hafnium tin oxide HfSn2O6 (P42/mnm, No. 136) by r²SCAN+rVV10 -> crystallographic density D_x 7.75 g/cm³, E_hull (compound itself excluded from the hull) 39 meV/atom, cohesive energy of the solid 5.96 eV per atom
MgZnNiPtS4 (P42mc, No. 105) by r²SCAN+rVV10 -> crystallographic density D_x 5.08 g/cm³, E_hull (compound itself excluded from the hull) 127 meV/atom, cohesive energy of the solid 4.15 eV per atom
tantalum gallium carbide TaGaC (P4/nmm, No. 129) by r²SCAN -> crystallographic density D_x 10.40 g/cm³, cohesive energy of the solid 6.56 eV per atom, DOS at the Fermi level 0.263 per eV per atom
NdCo2Ge2 (I4/mmm) by r²SCAN -> crystallographic density D_x 8.13 g/cm³, E_hull (compound itself excluded from the hull) -36 meV/atom, DOS at the Fermi level 0.54 per eV per atom